- amorphous Ge27S28Te24Se21: r²SCAN+rVV10 (remark: a learned potential made the glass) density 4.065 g/cm3, E 17.348 GPa, mean coordination number (MCN) 2.567, avg. bond length 2.404 Å, E_form -0.156 eV atom⁻¹
- non-crystalline Te53Sb33Ge14: r²SCAN+rVV10 (remark: a learned potential made the glass) density 5.795 g/cm3, E 23.065 GPa, mean coordination number (MCN) 2.755, avg. bond length 2.844 Å, E_form 0.031 eV atom⁻¹
- non-crystalline Al2O3-SiO2 (43.8 mol% SiO2, balance Al2O3): a learned potential density 2.729 g/cm3, atomic density (N) 81.046 atoms/nm³, average cation coordination number 4.310
- amorphous As38Sb9Se45.6S7.4: a learned potential density 4.307 g/cm3, atomic density (N) 33.339 atoms/nm³, average CN 2.497
- non-crystalline SiO2-La2O3-ZrO2 (28.6 mol% ZrO2 and 14.3 mol% La2O3, balance SiO2): r²SCAN+rVV10 (remark: a learned potential made the glass) density 4.27 g/cm3
- non-crystalline Se29Te27S26Ge18: r²SCAN+rVV10 (remark: a learned potential made the glass) density 4.205 g/cm3, E 15.688 GPa, mean coordination number (MCN) 2.390, avg. bond length 2.416 Å, E_form -0.086 eV atom⁻¹
- non-crystalline Al0.52Hf0.32Si0.16O1.49N0.17: r²SCAN+rVV10 (remark: a learned potential made the glass) density 5.47 g/cm3
- non-crystalline Ta0.75N0.25: r2SCAN meta-GGA (remark: a learned potential made the glass) density 15.075 g/cm3, mean coordination number (MCN) 10.983, avg. bond length 2.805 Å, E_form -0.443 eV atom⁻¹
- non-crystalline Al2O3-SiO2-SrO (33.6 mol% SiO2 and 20.4 mol% SrO, balance Al2O3): a learned potential density 2.990 g/cm3, atomic density (N) 75.798 atoms/nm³, average cation coordination number 4.622
- a-Cu57Ta37Zr6: r2SCAN meta-GGA (remark: a learned potential made the glass; the alloy has partly unmixed) density 12.1 g/cm3
- amorphous Hf54Zr33Al13 oxide: r²SCAN+rVV10 (remark: a learned potential made the glass) density 7.550 g/cm3, E 151.846 GPa, average cation coordination number 6.250, avg. bond length 2.080 Å, E_form -3.653 eV atom⁻¹
- non-crystalline Se59Ge22Sb14Sn5: r²SCAN+rVV10 (remark: a learned potential made the glass) density 4.79 g/cm3
- amorphous Hf55Zr32Si13 oxide: r²SCAN+rVV10 (remark: a learned potential made the glass) density 7.414 g/cm3, E 140.310 GPa, average cation coordination number 6.235, avg. bond length 2.080 Å, E_form -3.597 eV atom⁻¹
- amorphous Ge47In13Te40: r²SCAN+rVV10 (remark: a learned potential made the glass) density 5.664 g/cm3, E 39.819 GPa, mean coordination number (MCN) 3.327, avg. bond length 2.694 Å, E_form -0.005 eV atom⁻¹
- non-crystalline SiO2-BaO (33 mol% BaO, balance SiO2): r²SCAN+rVV10 (remark: a learned potential made the glass) density 3.70 g/cm3
- non-crystalline SnO2-Ga2O3-GeO2 (19.8 mol% Ga2O3 and 10.8 mol% GeO2, balance SnO2): r²SCAN+rVV10 (remark: a learned potential made the glass) density 6.004 g/cm3, E 121.245 GPa, average cation coordination number 5.403, avg. bond length 2.002 Å, E_form -1.802 eV atom⁻¹